Calculated properties

MgS2SeSn2 in I4/mmm, No. 139, lattice parameters set to MgPb2S2Se values by MGGAC → absorption edge at α = 10 μm⁻¹ 1.970 eV, optical reflectivity at a wavelength of 589 nm 39.21 %, n at 589 nm 4.218, k at 589 nm 0.726, n at 193 nm 1.671, k at 193 nm 1.617
Cu2HgSnTe4 in I-42m, No. 121, +0.75% shear deformation between [110] and [001] by MACE-MPA-0 (machine-learned potential) (remark: without LO-TO splitting) → highest optical phonon frequency at Γ 166 cm⁻¹